DFT results

Calculations on Si(NCO)4 adsorbed on bare Cu(111) (0.88 nm² cell) with r2SCAN+rVV10 yield a shortest N–Cu distance between the molecule and the surface (N in the molecule, Cu in the surface) of 3.08 angstrom and a net Bader charge of the adsorbed molecule of -0.10 e.